Simulation summary

Calculations on Mn<sub>2</sub>FePtNi<sub>8</sub> [Cm, No. 8] with PET-OMat-S (machine-learned potential) yield a ΔE<sub>f</sub> of -0.1 eV per atom.

Calculations on Na<sub>4</sub>In<sub>4</sub>AsP<sub>3</sub> [P1, No. 1] with r²SCAN+D3(BJ) (remark: doubtful: it includes the strain energy of another functional's geometry) yield a mixing energy relative to NaInP and NaInAs in the C2/m structure of 1.008 meV per atom.

Calculations on a Co<sub>Pd</sub> center in Sc<sub>3</sub>Pd<sub>2</sub>Ni [P4/mmm, No. 123] (1/8 substitution) with TM yield a near-Fermi-level density of states (DOS, window half-width ≈ 0.4 eV) of 0.692 states/eV per atom.

Calculations on a (100)-oriented surface of InAu<sub>7</sub>Ge<sub>2</sub> [I4/mmm, No. 139] (6.5 Å thick) with HSE06 yield a theoretical band gap of 0.0 eV.

With PBEsol, we obtain for NbWIr<sub>3</sub>Co<sub>3</sub> [Amm2, No. 38] a near-Fermi-level density of states (DOS, window half-width ≈ 0.4 eV) of 0.726 states/eV per atom and a maximum local spin moment of 0.000 μ_B.

With r2SCAN, we obtain for Mg<sub>2</sub>Zr<sub>5</sub>ScRu<sub>4</sub> [I4/mmm, No. 139] a ΔE<sub>f</sub> of -0.5 eV per atom.

Calculations on monoclinic zirconium oxide with HSE06 yield a closest atom–atom distance of 2.046 Å.

With PBEsol, we obtain for Pt<sub>5</sub>Au [P4/mmm, No. 123] a near-Fermi-level density of states (DOS, window half-width ≈ 0.4 eV) of 1.333 states/eV per atom.